Simulation summary

Task: estimate the RPBE result for CoCuIr₄O₈ (F4̄3m).
Answer: net magnetization 0.2 μB per atom

Q: What does optB88-vdW give for manganese thiophosphate (C2/m) ((001) in-plane biaxial strain of +1.6%)?
A: The net magnetization is 0.0 μB per atom.

Task: estimate the PBE result for Nd₂SbO₂ (I4/mmm) ((110)-plane biaxial strain: +2%, cell clamped out of plane).
Answer: net magnetization 1.2 μB per atom

Q: What does HSEsol give for ErVO₃ (Pm3̄m) (remark: doubtful)?
A: The net magnetization is 0.2 μB per atom.

Q: What does r2SCAN give for Sr₃V₂AlO₉ (Cm)?
A: The net magnetization is 0.1 μB per atom.

Q: What does PBE+U give for K2CoZnF6 (P4/mmm)?
A: The net magnetization is 0.0 μB per atom.

Task: estimate the PBE+D3(BJ) result for VPtS₂Se₂ (P3̄m1) ((0001) in-plane biaxial strain of -0.8%).
Answer: net magnetization 0.2 μB per atom

Q: What does WC give for ZrTa2VN4 (Cmmm) (at 3 GPa) (remark: doubtful)?
A: The net magnetization is 0.0 μB per atom.

Q: What does TPSS give for IrRhCo₂ (Cm) (ε_[010] = +1%, uniaxial)?
A: The net magnetization is 0.7 μB per atom.

Q: What does r2SCAN give for HfTaTi₂O₈ (Pmmm) ((001) in-plane biaxial strain of -1%)?
A: The net magnetization is 0.1 μB per atom.

Q: What does rSCAN give for W2CoNi (P4/mmm) (remark: not the ground state)?
A: The net magnetization is 0.5 μB per atom.

Q: What does PW91 give for face-centered cubic cobalt metal ((001)-plane biaxial strain: +2.4%, cell clamped out of plane)?
A: The net magnetization is 1.7 μB per atom.
Experimentally, unstrained Co (fcc, Fm-3m) has a saturation moment per atom of 1.7 μB (approximate value).

Q: What does PBE give for manganese disulphide (Fd3̄m)?
A: The net magnetization is 1.0 μB per atom.

Task: estimate the PBE result for YCo₄Ni (P6̄m2) (sheared by +4.5% between the [112̄0] and [0001] axes).
Answer: net magnetization 1.0 μB per atom

Q: What does PBEsol give for Mn₃WP₂As₂ (Pm) ((001) in-plane biaxial strain of +3.6%)?
A: The net magnetization is 0.7 μB per atom.

Q: What does PBE give for trirutile Ta₂VO₆?
A: The net magnetization is 0.3 μB per atom.

Q: What does PBE give for Zr₉V₃ReSi (P6₃/mmc)?
A: The net magnetization is 0.0 μB per atom.

Q: What does WC give for BaSrRu₂O₆ (Imm2) ((001) in-plane biaxial strain of +2%)?
A: The net magnetization is 0.3 μB per atom.

Task: estimate the PBE result for RuFe₂Pd (P4/mmm) ((001)-plane biaxial strain: -2.4%, cell clamped out of plane) (remark: doubtful).
Answer: net magnetization 0.0 μB per atom

Task: estimate the r2SCAN result for FePt2Ni (P4/mmm) (+3% biaxial strain in the (110) plane).
Answer: net magnetization 1.3 μB per atom

Task: estimate the LDA result for cubic CoZrF6 (Fm-3m) (+2% biaxial strain in the (110) plane).
Answer: net magnetization 0.4 μB per atom

Q: What does r2SCAN give for Ca3YFeO6 (R-3c)?
A: The net magnetization is 0.0 μB per atom.

Q: What does WC give for CaCu5-type lanthanum pentanickel (P6/mmm) (under 16 GPa) (remark: doubtful: the smearing may have much effect on the result)?
A: The net magnetization is 0.0 μB per atom.

Task: estimate the r2SCAN result for Na₂V₆O₁₃ (C2/m).
Answer: net magnetization 0.3 μB per atom

Task: estimate the r2SCAN result for RbNa₇Mn₂O₆ (C2/m).
Answer: net magnetization 0.0 μB per atom

Q: What does r2SCAN give for Co₅Ni₂SiGe₃ (P6̄m2) (under 6 GPa)?
A: The net magnetization is 0.4 μB per atom.

Task: estimate the LDA result for Mg3FeTe4 (P-4m2) (+3.6% biaxial strain in the (110) plane).
Answer: net magnetization 0.0 μB per atom

Task: estimate the PBEsol result for Fe2PtNi9 (P4/mmm) (+4.5% biaxial strain in the (100) plane).
Answer: net magnetization 0.9 μB per atom

Q: What does LDA give for NiAs₂O₆ (P3̄1m)?
A: The net magnetization is 0.2 μB per atom.

Task: estimate the r2SCAN result for CoPtAl₂ (P4/mmm) ((001)-plane biaxial strain: +2%, cell clamped out of plane).
Answer: net magnetization 0.2 μB per atom

Task: estimate the PBEsol result for Y166 (P6/mmm) (ε_[0001] = +2.4%, uniaxial).
Answer: net magnetization 1.0 μB per atom

Task: estimate the PBEsol result for V₆O₇F₅ (Amm2) (Amm2-type order, 60% pairs of dissimilar atoms).
Answer: net magnetization 0.6 μB per atom